Calculations on an In atom (neighbours O at 2.03, 2.14, 2.15 and 2.63 Å; H at 1.75 Å; nearest metal In at 2.99 Å; 1.75 Å from the defect) at an O vacancy holding one H (charge +1; as H on metal; the missing O was bonded to 2 In and 2 Zn; nearest metals In at 2.1 Å, In at 2.3 Å, Zn at 2.5 Å, Zn at 3.1 Å and In at 3.7 Å) in amorphous In-Ga-Zn oxide (In:Ga:Zn = 2:1:2) with HSE06 on r2SCAN geometries (remark: such values missed their lab check, which had only other elements; a learned potential made the glass) yield a nuclear quadrupole interaction constant C_Q(¹¹⁵In) of -451 MHz and a quadrupolar asymmetry of 0.17.
With DFT (r2SCAN), we obtain for Si on La's site next to interstitial O in hexagonal La2O3 (P-3m1) (in its lowest form at each charge) (remark: the supercell may bias an open shell's anisotropy; not checked against measurements) a lowest principal value of the elastic dipole tensor for q = +2, E_F = E_VBM (positive = expansive) of -7.9 eV, a middle principal elastic dipole moment at charge +2, Fermi level at VBM (sign convention: positive expands the crystal) of -3.3 eV and a most positive principal value of the elastic dipole tensor for charge state +2, Fermi level pinned at the VBM (positive for an expansive defect) of 12.7 eV.
With DFT (r2SCAN), we obtain for a Ga atom (bonded to 4 O; 3.95 Å from the defect) at interstitial H (charge +1; as a hydroxyl; nearest metals Zn at 2.4 Å, In at 2.6 Å, In at 2.9 Å, In at 3.1 Å and Ga at 3.2 Å) in low-density amorphous structure of InGaZnO4 at 5.24 grams per cubic centimetre (remark: such values missed their lab check; a learned potential made the glass) a ⁷¹Ga C_Q of 18.8 MHz and a quadrupolar asymmetry of 0.28.
With LAK on r2SCAN geometries, we obtain for heavily nitrogen-doped SiGe (F-43m, 1.5×10²¹ dopant atoms/cm³ on 6.25% of the silicon sites) (ordered alloy, periodic array of neutral dopants, at the undoped r2SCAN lattice, no spin-orbit coupling) (remark: not checked against measurements) an energy of the L valley above the CBM (undoped) of 0.451 eV.
With transition-state theory on r2SCAN+rVV10, we obtain for the reaction SiMe2(NMe2)2 → C6H17N2Si* + H* (by C-H scission; SiMe2(NMe2)2 = bis(dimethylamino)dimethylsilane) on bare C54-TiSi2(001) (1.57 nm² cell, gas at 10 Pa) (remark: this method missed its lab check on sticking probabilities; the slab has a lower form) an Arrhenius activation energy of the reaction from the adsorbed state at 250 °C of 0.78 eV, a log10 of the first-order pre-exponential factor for reaction of the adsorbed species in s⁻¹ at 250 °C of 12.0, a lg(k/s⁻¹) for the reaction starting from the adsorbed state, 250 °C of 4.5 and a log10 of the reactive sticking coefficient at 250 °C of -3.7.
Calculations on the reaction Al(C2H5)3I* + TaI4* → Al(C2H5)2I* + Ta(C2H5)I4* on Al-terminated Al3Ta(110) with optB88-vdW//rev-vdW-DF2 (remark: this method puts whole depositions too far uphill) yield a ΔE_rxn (species adsorbed separately) of 0.59 eV.
Calculations on the reaction Al(OH)2* + F* → Al vacancy + AlF(OH)2(g) at a top Al atom (originally bonded to 3 O and 3 F) on fluorinated α-Al2O3(0001) with 15.3×10¹⁴ F/cm² (1.37 nm² cell) with HSE06-D3(BJ)//r2SCAN+rVV10 (remark: not checked against measurements) yield an energy required for desorption of the etch product of 5.03 eV.
With PBE0-D3(BJ) on r2SCAN+rVV10 geometries, we obtain for the reaction Si-CH3 + HF → Si-F + CH4 of one molecule with one Si-CH3 bond in low-k organosilicate glass (SiCOH) with a 1:1 CH3:Si ratio (Si22C22O33H66 supercell) (at the bond with the lowest transition state found) (remark: barely checked against measurements; the glass is a bond-switching model; probably about 0.2 eV too low, to judge by coupled cluster on molecules) a transition-state energy above the molecule's lowest state beside the bond of 1.88 eV.
With ωB97X-D3(BJ), we obtain for gaseous SiCl(OEt)⁻ (doublet, anion of: chloro(ethoxo)silicon) a zero-point vibrational energy (ZPVE) of 1.944 eV.
With PBEsol + non-self-consistent spin-orbit coupling on rescaled r2SCAN geometries, we obtain for a free-standing 0.67 nm thick (110) film of Mo (Im-3m) (3 atomic layers) a N(E_F) of 0.908 states/(eV atom).
With B3LYP-D4/C-PCM, we obtain for the third transition state in the aqueous cleavage of the Si-N bond of Si(NH2)3-NHSiH3 (a cluster model of silicon nitride) by water (helped by F⁻) (3 further explicit waters, etchant at 1 mol/L, associative path; at this point: H transfer) a distance between the central Si and the leaving N of 2.008 Å and an imaginary-mode frequency ν_i (magnitude) of 625 cm⁻¹.
With r2SCAN+rVV10, we obtain for the etch step (*O)Si(OH)3 + H2O(g) + H2O(g) → *OH + H2O(g) + Si(OH)4(g) (H2O breaking the last Si-O back bond, with a second H2O as the proton's relay; once the site has reacted with 2 H2O) on SiO2 (amorphous, OH surface density 4.1/nm²) (at the Si that starts bonded to O at 1.61, O at 1.61, O at 1.63 and O at 1.65 Å, whose 1.63 Å bond breaks, 1.45 nm² cell) (remark: one patch of a glass that a learned potential made; one site of one small amorphous model; the surface is metastable, as it has a lower form) a zero-point energy correction to the barrier relative to the adsorbed reactant of -0.01 eV, a vibrational zero-point correction to the saddle-point energy relative to the infinitely separated reactants of 0.20 eV, a zero-point correction ΔE_ZPE to the adsorption energy of the co-adsorbed reactant pair of 0.21 eV and a ΔE_ZPE (separated reactants → separated products) of 0.01 eV.